DFT results

Crystal & Case & Method & Remark & Result \\
\hline
glassy phosphosilicate network of composition Si$_{32}$P$_{4}$O$_{74}$ with 0.125 P atoms per Si & reaction P=O + H2 → P(H)-OH of one molecule with one P=O bond, at one 1.45 Å bond picked as typical, with the attacked P bonded to O at 1.45, O at 1.55, O at 1.58 and O at 1.58 Å, and the double bond's O to 1 P, with the molecule beside it, before it reacts & r2SCAN+rVV10 & the glass is a bond-switching model & Bader charge of the attacked P 3.76 e; Bader charge of the double bond's O -1.46 e; Bader charge of the molecule's attacking H -0.02 e; Bader charge of the transferred H 0.03 e \\
BPSG with an atomic ratio B:P:Si = 3:2:14 (modeled as Si$_{28}$B$_{6}$P$_{4}$O$_{75}$) & reaction P-O + HBr → P-Br + H-O of one molecule with one P-O bond, transition state of attack on P bonded to 4 O at one representative 1.56 Å bond, leaving O bonded to 1 P and 1 Si, 143° bond angle at that O & r2SCAN+rVV10 & the glass is a bond-switching model & Bader charge of the attacked P 3.36 e; Bader charge of the leaving O -1.45 e; Bader charge of the molecule's Br -0.46 e; Bader charge of the transferred H 0.65 e \\